formula; symmetry; system; theory; remark; result
MnFeNi2 intermetallic; I-4m2; (100) surface plane, 3.5 Å film; PBEsol; not the ground state; "near-Fermi-level density of states (DOS, window half-width ≈ 0.2 eV) 1.191 states/eV per atom; spin polarization P close to the Fermi level -70.58 %; maximum site-projected spin moment 3.740 μB"
δ′-Ti2N; I41/amd; (110) surface, 7.3 Å film; PBE; -; near-Fermi-level density of states (DOS, window half-width ≈ 0.2 eV) 0.874 states/eV per atom
magnesium aluminum boride (MgAlB4); Immm; (100) surface plane, 9.1 Å film; r²SCAN+D3(BJ); -; near-Fermi-level density of states (DOS, window half-width ≈ 0.2 eV) 0.162 states/eV per atom
SiC(10-10) surface; P6_3/mmc; 9.9 Å film; PBE+rVV10L; -; near-Fermi-level density of states (DOS, window half-width ≈ 0.2 eV) 0.414 states/eV per atom